Computed values

Crystal; Space group; Method; Result
CeNiSi; I41md; r2SCAN; "resistivity times mean free path along worst axis 45.7 ×10⁻¹⁶ Ω m²; spin polarisation of current -36 %"
Ir3Te4S2; C2/m; r2SCAN; resistivity times mean free path along worst axis 224 ×10⁻¹⁶ Ω m²
Hf2NPt; Cmcm; r2SCAN; resistivity times mean free path along worst axis 20.9 ×10⁻¹⁶ Ω m²
AlOs3Si2; P4/mmm; r2SCAN; resistivity times mean free path along worst axis 11.3 ×10⁻¹⁶ Ω m²
Ni6ZnSb; P-6m2; r2SCAN; resistivity times mean free path along worst axis 25.4 ×10⁻¹⁶ Ω m²
HfPdPt2; P4/mmm; r2SCAN; resistivity times mean free path along worst axis 67.7 ×10⁻¹⁶ Ω m²
V12MnAl3; Pmmm; r2SCAN; "resistivity times mean free path along worst axis 25.6 ×10⁻¹⁶ Ω m²; spin polarisation of current -51 %"
AlCuPd2; P4/mmm; r2SCAN; resistivity times mean free path along worst axis 22.1 ×10⁻¹⁶ Ω m²